Calculated properties

| Crystal | Case | Functional | Remark | Result |
|---|---|---|---|---|
| Cu solute at the Σ11 (332)/[1-10] symmetrical tilt grain boundary of bcc Mo | areal solute density 1/0.93 nm⁻² | DFT (r2SCAN) | not checked against measurements | free-surface segregation energy, ΔE_seg^FS, relative to substitutional solute in bulk Mo, for the lowest-energy site on either fracture surface (negative = segregation favored) -1.39 eV |
| Mn at the Mo(110)/β-Si3N4(0001) coincidence interface | interfacial solute density of one atom per 1.05 nm², 15:2 surface cells in coincidence at 19.5°, Si3N4 side strained by 3.6% and 1.5% | DFT (r2SCAN) | not checked against measurements; an idealized interface, with no sites tried inside the Si3N4; the fracture surfaces are metastable; includes a transfer of charge that parted faces wouldn't have | surface segregation energy E_seg^surf relative to substitution in bulk Mo, solute on the Si3N4 fracture surface (negative if bound) -1.64 eV |
| Ag at the coincidence interface of Mo(110) with Ti-terminated TiN(111) | one solute atom per 0.98 nm², matched at 14:13 surface cells, rotated by 0.8°, TiN strained by 0.2% and -2.7% | DFT (r2SCAN) | not checked against measurements; an idealized interface, with no sites tried inside the TiN | free-surface segregation energy of a solute from a substitutional site in bulk Mo to the Mo fracture surface (negative if bound) -1.65 eV |
| Ta at the Mo(110)/TaN(0001) coincidence interface with N-terminated WC-type TaN | interfacial solute density of one atom per 1.05 nm², 15:14 surface cells in coincidence at 0.4°, TaN side strained by 1.4% and -0.7% | DFT (r2SCAN) | not checked against measurements; an idealized interface, with no sites tried inside the TaN; the fracture surfaces are metastable | free-surface segregation energy of a solute from a substitutional site in bulk Mo to the Mo fracture surface (negative if bound) -0.07 eV |
| P at the Mo(110)/Ru(0001) coincidence interface | solute coverage 1 atom per 1.05 nm², 15:16 coincidence cell, 24.7° rotation, Ru strained 3% and 0.9% | DFT (r2SCAN) | not checked against measurements; an idealized interface, with no sites tried inside the Ru | free-surface segregation energy E_seg (substitutional site in bulk Mo → Ru fracture surface, negative if bound) -2.44 eV |
| chlorine at the coincidence-lattice interface between Mo(110) and bcc Ta(110) | solute coverage 1 atom per 0.63 nm², 9:8 coincidence cell, 19.5° rotation, Ta strained 1.1% and 1.1% | DFT (r2SCAN) | not checked against measurements; an idealized interface, with no sites tried inside the Ta; an atom of the conductor has entered the other material | free-surface segregation energy E_seg (substitutional site in bulk Mo → Ta fracture surface, negative if bound) -7.91 eV |